Relaxed structures from a DFT study of these cases, among others:
- a bilayer of GaSe-type GaInSe2 (Se-Ga-In-Se from the bottom) on SnSe2 in AbC AccA stacking; sites lettered from the bottom, anions in capitals, strained to a common lattice
- a bilayer of GaSe-type GaInSe2 (Se-Ga-In-Se from the bottom) on SnSe2 in AbC BaaB stacking; sites lettered from the bottom, anions in capitals, strained to a common lattice
- a bilayer of GaSe-type GaInSe2 (Se-Ga-In-Se from the bottom) on SnSe2 midway between AbC AccA and AbC BaaB stacking; sites lettered from the bottom, anions in capitals, strained to a common lattice
- a bilayer of GaSe-type GaInSe2 (Se-Ga-In-Se from the bottom) on SnSe2 in AbC CbbC stacking; sites lettered from the bottom, anions in capitals, strained to a common lattice
- a bilayer of GaSe-type GaInSe2 (Se-Ga-In-Se from the bottom) on SnSe2 sliding from AbC AccA to AbC BaaB stacking; sites lettered from the bottom, anions in capitals, strained to a common lattice
- a bilayer of GaSe-type GaInSe2 (Se-Ga-In-Se from the bottom) on SnSe2 with its upper layer shifted 1/6 of the cell's long diagonal from AbC CbbC stacking; sites lettered from the bottom, anions in capitals, strained to a common lattice
- a bilayer of GaSe-type GaInSe2 (Se-Ga-In-Se from the bottom) on SnSe2 with its upper layer shifted 5/12 of the cell's long diagonal from AbC CbbC stacking; sites lettered from the bottom, anions in capitals, strained to a common lattice
- a bilayer of GaSe-type GaInSe2 (Se-Ga-In-Se from the bottom) on SnSe2 with its upper layer shifted 7/12 of the cell's long diagonal from AbC CbbC stacking; sites lettered from the bottom, anions in capitals, strained to a common lattice

They can include metastable forms, forms that only their symmetry keeps from distorting, and reference structures, such as a clean host or a free molecule. Many lattices were held, and may come from another functional.

A free-standing sheet (2 Se and 1 Sn atoms), relaxed in r2SCAN+rVV10:
3
Lattice="3.329 -1.922 0 3.329 1.922 0 0 0 18" pbc="T T F"
Se 0 0 7.429
Sn 2.219 0 9
Se 4.439 0 10.571

A free-standing sheet (1 Ga, 1 In and 2 Se atoms), relaxed in r2SCAN+rVV10:
4
Lattice="3.329 -1.922 0 3.329 1.922 0 0 0 20" pbc="T T F"
Se 0 0 7.447
Ga 2.219 0 8.577
In 2.219 0 11.19
Se 0 0 12.555

A free-standing sheet (1 Ga, 1 In, 4 Se and 1 Sn atoms), relaxed in r2SCAN+rVV10:
7
Lattice="3.329 -1.922 0 3.329 1.922 0 0 0 26" pbc="T T F"
Se 0 0 6.908
Sn 2.219 0 8.479
Se 4.439 0 10.053
Se 4.439 0 13.959
Ga 2.219 0 15.089
In 2.219 0 17.702
Se 4.439 0 19.067

A free-standing sheet (1 Ga, 1 In, 4 Se and 1 Sn atoms), relaxed in r2SCAN+rVV10 with the layers' lateral shift held:
7
Lattice="3.329 -1.922 0 3.329 1.922 0 0 0 26" pbc="T T F"
Se 0.008 0 7.07
Sn 2.224 0 8.641
Se 4.426 0 10.215
Se 5.569 0 13.817
Ga 3.346 0 14.946
In 3.311 0 17.559
Se 5.529 0 18.924

A free-standing sheet (1 Ga, 1 In, 4 Se and 1 Sn atoms), relaxed in r2SCAN+rVV10:
7
Lattice="3.329 -1.922 0 3.329 1.922 0 0 0 26" pbc="T T F"
Se 0 0 7.262
Sn 2.219 0 8.832
Se 4.439 0 10.404
Se 0 0 13.603
Ga 4.439 0 14.733
In 4.439 0 17.346
Se 0 0 18.712

A free-standing sheet (1 Ga, 1 In, 4 Se and 1 Sn atoms), relaxed in r2SCAN+rVV10 with the layers' lateral shift held:
7
Lattice="3.329 -1.922 0 3.329 1.922 0 0 0 26" pbc="T T F"
Se 6.651 0 7.235
Sn 2.216 0 8.805
Se 4.449 0 10.378
Se 0.547 0 13.642
Ga 4.986 0 14.772
In 5.001 0 17.385
Se 0.562 0 18.75

A free-standing sheet (1 Ga, 1 In, 4 Se and 1 Sn atoms), relaxed in r2SCAN+rVV10 with the layers' lateral shift held:
7
Lattice="3.329 -1.922 0 3.329 1.922 0 0 0 26" pbc="T T F"
Se 6.653 0 7.205
Sn 2.217 0 8.775
Se 4.446 0 10.348
Se 1.108 0 13.671
Ga 5.545 0 14.8
In 5.551 0 17.413
Se 1.112 0 18.778

A free-standing sheet (1 Ga, 1 In, 4 Se and 1 Sn atoms), relaxed in r2SCAN+rVV10 with the layers' lateral shift held:
7
Lattice="3.329 -1.922 0 3.329 1.922 0 0 0 26" pbc="T T F"
Se 6.657 0 7.231
Sn 2.219 0 8.801
Se 4.439 0 10.373
Se 1.67 0 13.646
Ga 6.105 0 14.774
In 6.099 0 17.388
Se 1.661 0 18.753

A free-standing sheet (1 Ga, 1 In, 4 Se and 1 Sn atoms), relaxed in r2SCAN+rVV10:
7
Lattice="3.329 -1.922 0 3.329 1.922 0 0 0 26" pbc="T T F"
Se 0 0 7.266
Sn 2.219 0 8.836
Se 4.439 0 10.408
Se 2.219 0 13.601
Ga 0 0 14.73
In 0 0 17.343
Se 2.219 0 18.708

A free-standing sheet (1 Ga, 1 In, 4 Se and 1 Sn atoms), relaxed in r2SCAN+rVV10 with the layers' lateral shift held:
7
Lattice="3.329 -1.922 0 3.329 1.922 0 0 0 26" pbc="T T F"
Se 6.653 0 7.063
Sn 2.216 0 8.634
Se 4.447 0 10.207
Se 3.314 0 13.822
Ga 1.1 0 14.952
In 1.122 0 17.565
Se 3.342 0 18.93

A free-standing sheet (2 Se and 1 Sn atoms), relaxed in rev-vdW-DF2:
3
Lattice="3.3523 -1.9355 0 3.3523 1.9355 0 0 0 18" pbc="T T F"
Se 0 0 7.407
Sn 2.235 0 9
Se 4.47 0 10.593

A free-standing sheet (1 Ga, 1 In and 2 Se atoms), relaxed in rev-vdW-DF2:
4
Lattice="3.3523 -1.9355 0 3.3523 1.9355 0 0 0 20" pbc="T T F"
Se 0 0 7.418
Ga 2.235 0 8.571
In 2.235 0 11.2
Se 0 0 12.584

A free-standing sheet (1 Ga, 1 In, 4 Se and 1 Sn atoms), relaxed in rev-vdW-DF2:
7
Lattice="3.3523 -1.9355 0 3.3523 1.9355 0 0 0 26" pbc="T T F"
Se 0 0 6.918
Sn 2.235 0 8.513
Se 4.47 0 10.111
Se 4.47 0 13.904
Ga 2.235 0 15.057
In 2.235 0 17.687
Se 4.47 0 19.072

A free-standing sheet (1 Ga, 1 In, 4 Se and 1 Sn atoms), relaxed in rev-vdW-DF2 with the layers' lateral shift held:
7
Lattice="3.3523 -1.9355 0 3.3523 1.9355 0 0 0 26" pbc="T T F"
Se 0.011 0 7.078
Sn 2.241 0 8.673
Se 4.452 0 10.272
Se 5.607 0 13.762
Ga 3.368 0 14.916
In 3.335 0 17.546
Se 5.569 0 18.931

A free-standing sheet (1 Ga, 1 In, 4 Se and 1 Sn atoms), relaxed in rev-vdW-DF2:
7
Lattice="3.3523 -1.9355 0 3.3523 1.9355 0 0 0 26" pbc="T T F"
Se 0 0 7.272
Sn 2.235 0 8.866
Se 4.47 0 10.462
Se 0 0 13.544
Ga 4.47 0 14.7
In 4.47 0 17.332
Se 0 0 18.716

A free-standing sheet (1 Ga, 1 In, 4 Se and 1 Sn atoms), relaxed in rev-vdW-DF2 with the layers' lateral shift held:
7
Lattice="3.3523 -1.9355 0 3.3523 1.9355 0 0 0 26" pbc="T T F"
Se 6.696 0 7.244
Sn 2.23 0 8.837
Se 4.483 0 10.435
Se 0.549 0 13.585
Ga 5.019 0 14.74
In 5.038 0 17.371
Se 0.568 0 18.756

A free-standing sheet (1 Ga, 1 In, 4 Se and 1 Sn atoms), relaxed in rev-vdW-DF2 with the layers' lateral shift held:
7
Lattice="3.3523 -1.9355 0 3.3523 1.9355 0 0 0 26" pbc="T T F"
Se 6.697 0 7.216
Sn 2.232 0 8.809
Se 4.48 0 10.407
Se 1.115 0 13.613
Ga 5.582 0 14.767
In 5.591 0 17.398
Se 1.121 0 18.783

A free-standing sheet (1 Ga, 1 In, 4 Se and 1 Sn atoms), relaxed in rev-vdW-DF2 with the layers' lateral shift held:
7
Lattice="3.3523 -1.9355 0 3.3523 1.9355 0 0 0 26" pbc="T T F"
Se 6.703 0 7.245
Sn 2.235 0 8.838
Se 4.471 0 10.435
Se 1.683 0 13.586
Ga 6.149 0 14.739
In 6.141 0 17.37
Se 1.671 0 18.755

A free-standing sheet (1 Ga, 1 In, 4 Se and 1 Sn atoms), relaxed in rev-vdW-DF2:
7
Lattice="3.3523 -1.9355 0 3.3523 1.9355 0 0 0 26" pbc="T T F"
Se 0 0 7.283
Sn 2.235 0 8.875
Se 4.47 0 10.473
Se 2.235 0 13.539
Ga 0 0 14.692
In 0 0 17.323
Se 2.235 0 18.707

A free-standing sheet (1 Ga, 1 In, 4 Se and 1 Sn atoms), relaxed in rev-vdW-DF2 with the layers' lateral shift held:
7
Lattice="3.3523 -1.9355 0 3.3523 1.9355 0 0 0 26" pbc="T T F"
Se 6.698 0 7.07
Sn 2.231 0 8.664
Se 4.48 0 10.263
Se 3.335 0 13.769
Ga 1.106 0 14.922
In 1.131 0 17.552
Se 3.367 0 18.937

A free-standing sheet (2 Se and 1 Sn atoms), relaxed in optB86b-vdW:
3
Lattice="3.3443 -1.9308 0 3.3443 1.9308 0 0 0 18" pbc="T T F"
Se 0 0 7.406
Sn 2.23 0 9
Se 4.459 0 10.594

A free-standing sheet (1 Ga, 1 In and 2 Se atoms), relaxed in optB86b-vdW:
4
Lattice="3.3443 -1.9308 0 3.3443 1.9308 0 0 0 20" pbc="T T F"
Se 0 0 7.417
Ga 2.23 0 8.572
In 2.23 0 11.196
Se 0 0 12.584

A free-standing sheet (1 Ga, 1 In, 4 Se and 1 Sn atoms), relaxed in optB86b-vdW:
7
Lattice="3.3443 -1.9308 0 3.3443 1.9308 0 0 0 26" pbc="T T F"
Se 0 0 6.919
Sn 2.23 0 8.515
Se 4.459 0 10.115
Se 4.459 0 13.903
Ga 2.23 0 15.058
In 2.23 0 17.683
Se 4.459 0 19.071

A free-standing sheet (1 Ga, 1 In, 4 Se and 1 Sn atoms), relaxed in optB86b-vdW with the layers' lateral shift held:
7
Lattice="3.3443 -1.9308 0 3.3443 1.9308 0 0 0 26" pbc="T T F"
Se 0.011 0 7.078
Sn 2.236 0 8.673
Se 4.442 0 10.273
Se 5.595 0 13.762
Ga 3.361 0 14.917
In 3.326 0 17.543
Se 5.555 0 18.931

A free-standing sheet (1 Ga, 1 In, 4 Se and 1 Sn atoms), relaxed in optB86b-vdW:
7
Lattice="3.3443 -1.9308 0 3.3443 1.9308 0 0 0 26" pbc="T T F"
Se 0 0 7.27
Sn 2.23 0 8.864
Se 4.459 0 10.461
Se 0 0 13.546
Ga 4.459 0 14.704
In 4.459 0 17.331
Se 0 0 18.719

A free-standing sheet (1 Ga, 1 In, 4 Se and 1 Sn atoms), relaxed in optB86b-vdW with the layers' lateral shift held:
7
Lattice="3.3443 -1.9308 0 3.3443 1.9308 0 0 0 26" pbc="T T F"
Se 6.68 0 7.241
Sn 2.226 0 8.835
Se 4.471 0 10.433
Se 0.547 0 13.587
Ga 5.006 0 14.744
In 5.027 0 17.37
Se 0.568 0 18.759

A free-standing sheet (1 Ga, 1 In, 4 Se and 1 Sn atoms), relaxed in optB86b-vdW with the layers' lateral shift held:
7
Lattice="3.3443 -1.9308 0 3.3443 1.9308 0 0 0 26" pbc="T T F"
Se 6.682 0 7.214
Sn 2.227 0 8.808
Se 4.469 0 10.407
Se 1.112 0 13.614
Ga 5.569 0 14.77
In 5.578 0 17.396
Se 1.119 0 18.785

A free-standing sheet (1 Ga, 1 In, 4 Se and 1 Sn atoms), relaxed in optB86b-vdW with the layers' lateral shift held:
7
Lattice="3.3443 -1.9308 0 3.3443 1.9308 0 0 0 26" pbc="T T F"
Se 6.687 0 7.241
Sn 2.229 0 8.835
Se 4.46 0 10.433
Se 1.679 0 13.589
Ga 6.134 0 14.744
In 6.126 0 17.37
Se 1.667 0 18.758

A free-standing sheet (1 Ga, 1 In, 4 Se and 1 Sn atoms), relaxed in optB86b-vdW:
7
Lattice="3.3443 -1.9308 0 3.3443 1.9308 0 0 0 26" pbc="T T F"
Se 0 0 7.279
Sn 2.23 0 8.872
Se 4.459 0 10.47
Se 2.23 0 13.542
Ga 0 0 14.697
In 0 0 17.323
Se 2.23 0 18.711

A free-standing sheet (1 Ga, 1 In, 4 Se and 1 Sn atoms), relaxed in optB86b-vdW with the layers' lateral shift held:
7
Lattice="3.3443 -1.9308 0 3.3443 1.9308 0 0 0 26" pbc="T T F"
Se 6.682 0 7.069
Sn 2.225 0 8.664
Se 4.47 0 10.264
Se 3.326 0 13.769
Ga 1.103 0 14.924
In 1.13 0 17.549
Se 3.36 0 18.938

A free-standing sheet (2 Se and 1 Sn atoms), relaxed in LDA:
3
Lattice="3.2883 -1.8985 0 3.2883 1.8985 0 0 0 18" pbc="T T F"
Se 0 0 7.426
Sn 2.192 0 9
Se 4.384 0 10.574

A free-standing sheet (1 Ga, 1 In and 2 Se atoms), relaxed in LDA:
4
Lattice="3.2883 -1.8985 0 3.2883 1.8985 0 0 0 20" pbc="T T F"
Se 0 0 7.464
Ga 2.192 0 8.596
In 2.192 0 11.171
Se 0 0 12.538

A free-standing sheet (1 Ga, 1 In, 4 Se and 1 Sn atoms), relaxed in LDA:
7
Lattice="3.2883 -1.8985 0 3.2883 1.8985 0 0 0 26" pbc="T T F"
Se 0 0 7.016
Sn 2.192 0 8.59
Se 4.384 0 10.169
Se 4.384 0 13.906
Ga 2.192 0 15.04
In 2.192 0 17.615
Se 4.384 0 18.982

A free-standing sheet (1 Ga, 1 In, 4 Se and 1 Sn atoms), relaxed in LDA with the layers' lateral shift held:
7
Lattice="3.2883 -1.8985 0 3.2883 1.8985 0 0 0 26" pbc="T T F"
Se 0.009 0 7.189
Sn 2.197 0 8.763
Se 4.371 0 10.343
Se 5.495 0 13.755
Ga 3.3 0 14.889
In 3.275 0 17.465
Se 5.467 0 18.832

A free-standing sheet (1 Ga, 1 In, 4 Se and 1 Sn atoms), relaxed in LDA:
7
Lattice="3.2883 -1.8985 0 3.2883 1.8985 0 0 0 26" pbc="T T F"
Se 0 0 7.415
Sn 2.192 0 8.988
Se 4.384 0 10.566
Se 0 0 13.515
Ga 4.384 0 14.653
In 4.384 0 17.23
Se 0 0 18.597

A free-standing sheet (1 Ga, 1 In, 4 Se and 1 Sn atoms), relaxed in LDA with the layers' lateral shift held:
7
Lattice="3.2883 -1.8985 0 3.2883 1.8985 0 0 0 26" pbc="T T F"
Se 6.567 0 7.387
Sn 2.188 0 8.959
Se 4.398 0 10.539
Se 0.538 0 13.555
Ga 4.922 0 14.692
In 4.943 0 17.269
Se 0.558 0 18.636

A free-standing sheet (1 Ga, 1 In, 4 Se and 1 Sn atoms), relaxed in LDA with the layers' lateral shift held:
7
Lattice="3.2883 -1.8985 0 3.2883 1.8985 0 0 0 26" pbc="T T F"
Se 6.568 0 7.355
Sn 2.189 0 8.928
Se 4.396 0 10.508
Se 1.091 0 13.585
Ga 5.473 0 14.721
In 5.486 0 17.298
Se 1.102 0 18.665

A free-standing sheet (1 Ga, 1 In, 4 Se and 1 Sn atoms), relaxed in LDA with the layers' lateral shift held:
7
Lattice="3.2883 -1.8985 0 3.2883 1.8985 0 0 0 26" pbc="T T F"
Se 6.573 0 7.388
Sn 2.192 0 8.96
Se 4.388 0 10.54
Se 1.649 0 13.556
Ga 6.029 0 14.691
In 6.025 0 17.267
Se 1.641 0 18.634

A free-standing sheet (1 Ga, 1 In, 4 Se and 1 Sn atoms), relaxed in LDA:
7
Lattice="3.2883 -1.8985 0 3.2883 1.8985 0 0 0 26" pbc="T T F"
Se 0 0 7.436
Sn 2.192 0 9.007
Se 4.384 0 10.587
Se 2.192 0 13.502
Ga 0 0 14.637
In 0 0 17.214
Se 2.192 0 18.581

A free-standing sheet (1 Ga, 1 In, 4 Se and 1 Sn atoms), relaxed in LDA with the layers' lateral shift held:
7
Lattice="3.2883 -1.8985 0 3.2883 1.8985 0 0 0 26" pbc="T T F"
Se 6.573 0 7.177
Sn 2.189 0 8.75
Se 4.391 0 10.33
Se 3.278 0 13.765
Ga 1.089 0 14.899
In 1.105 0 17.475
Se 3.297 0 18.841

A free-standing sheet (1 Ga, 1 In, 4 Se and 1 Sn atoms), relaxed in r2SCAN+rVV10 with the layers' lateral shift held:
7
Lattice="3.329 -1.922 0 3.329 1.922 0 0 0 26" pbc="T T F"
Se 3.325 1.914 7.146
Sn 2.217 -0.004 8.716
Se 4.444 0.012 10.29
Se 1.105 0.462 13.73
Ga 5.542 0.468 14.859
In 5.554 0.496 17.472
Se 1.115 0.496 18.837
